crystal; case; theory; remark; S 2p3/2 XPS binding energy referred to the vacuum level of the surface before adsorption and calibrated to a single measured peak [eV]
β-Si3N4(0001) slab terminated by 6.0 NH2 and 6.0 NH per square nanometer of surface; "S atom (in CH3O3S, which has no bond to the surface; bonded to 3 O and C; accepting an H bond from N) of reacted MeSO3H (split into CH3O3S (with no bond to the surface) and H (on N)), coverage 0.67 × 10¹⁴ cm⁻²"; PBEsol ΔSCF on r²SCAN+rVV10 geometries; "its lab check passed, but had no case like this; other products may be lower"; 171.46
p(2×2) asymmetric-dimer reconstruction of clean Si(100); S atom (bonded to O and 2 Cl) of intact adsorbed SOCl2, coverage 0.85 × 10¹⁴ cm⁻²; HSE06 ΔSCF on r²SCAN+rVV10 geometries; "its lab check passed, but had no case like this; at best metastable, as a reacted form is lower; a bond of the surface opens; less sure, as electrons probably drifted into a level that the hole pulls down"; 168.54